DFT results

Within r2SCAN+rVV10//rev-vdW-DF2, the reaction N2H4* → 2 NH2* on Rh(211) precovered with 1.7 hfac per nm² (1.78 nm² cell, hfac: hexafluoroacetylacetonate) (remark: the same calculation in rev-vdW-DF2 missed its lab check on clean surfaces' barriers; the layer rearranges into a higher form than its reference, and a lower one may exist; the layer has a lower arrangement that the search missed; the search may have missed a lower arrangement of the layer; the slab's lower magnetic state isn't used) is found to have an energy barrier for the surface reaction from the adsorbed initial state of 0.74 eV.

the reaction MoI4* → MoI3* + I* on Mo(110) precovered with 3.6 C2H5 per nm² (1.12 nm² cell) was studied in RPBE//rev-vdW-DF2 (remark: an adsorbed state may be short-lived; it may split as it lands; the barrier may be too high, as the path starts above the reactants' lowest state; the saddle has no imaginary mode on a rigid slab; the layer rearranges into a higher form than its reference, and a lower one may exist), where its energy barrier for the surface reaction from the adsorbed initial state equals 0.21 eV.

Within r2SCAN+rVV10//rev-vdW-DF2, the reaction Ru(dmpd)2* → Ru(dmpd)* + dmpd* on Ru(10-15) precovered with 1.2 dmpd per nm² (1.69 nm² cell, dmpd: 2,4-dimethylpentadienyl) (remark: the same calculation in rev-vdW-DF2 missed its lab check on clean surfaces' barriers; an adsorbed state may be short-lived; a lower path may have been missed; the saddle is mainly another motion than the bond's breaking; DFT didn't follow the whole path) is found to have an energy barrier for the surface reaction from the adsorbed initial state of 0.32 eV.

Within r2SCAN+rVV10//rev-vdW-DF2, the reaction Ir(cod)(Cp)* → Ir(cod)* + (Cp)* on Ir(211) precovered with 7.7 O per nm² (1.82 nm² cell, cod: 1,5-cyclooctadiene) (remark: the same calculation in rev-vdW-DF2 missed its lab check on clean surfaces' barriers; DFT didn't follow the whole path) is found to have an energy barrier for the surface reaction from the adsorbed initial state of 0.93 eV.